DFT results

compound	symmetry	system	functional	remark	result
cubic PbVO3	Pm-3m	-	DFT-LDA	doubtful: it includes the strain energy of another functional's geometry	E_form -2.26 eV atom⁻¹
Cu2Bi2TiO4SeS	Cmcm	-	r²SCAN	-	volume 14.8 Å3/atom
strontium nitride (Sr3N2)	C2/m	-	r²SCAN	-	ρ_calc 4.517 g cm⁻³; mean distance to the closest neighbouring atom 2.559 Å; length of lattice vector a 15.93 Å; cell length b 4.064 Å; c lattice constant 10.08 Å; conventional-cell β 100.6 degrees
VCo4Al3	P4/mmm	-	DFT-LDA	-	DOS within ~0.2 eV of E_F 0.689 states/eV per atom; maximum local spin moment 0.000 Bohr magnetons
Co4Al3Si	P4/mmm	-	r²SCAN	-	lowest optical phonon frequency at Γ (imaginary shown as negative) -56.80 cm⁻¹
CoPtRu2Al4	P4mm	on the lattice of CoPtNi2Al4	r²SCAN	-	DOS within ~0.2 eV of E_F 0.427 states/eV per atom
CoNiPt2	P-6m2	-	MACE-MPA-0 (machine-learned potential)	-	C44 64.96 GPa; Poisson's ratio (Voigt–Reuss–Hill average) 0.337; aggregate compressional wave velocity V_P 4.597 km/s; S-wave velocity of the polycrystalline material 2.281 km/s; Debye temperature from elastic constants 318.6 K
PbPtO3	Cmcm	-	r²SCAN	-	effective mass of electrons 0.97 m₀